Simulation summary

When the $\mathrm{Sc_{Al}}$ defect in InAl$_{3}$As$_{4}$ (space group P$\bar{4}$3m, cubic) (alloy with ordered site occupancies) is calculated with r2SCAN, the scandium Bader net charge at a total defect charge of 0 is 1.70 e.